Computed values

GdO(NO3) [Aem2] by r2SCAN+rVV10 → electron effective mass 4.10 m_e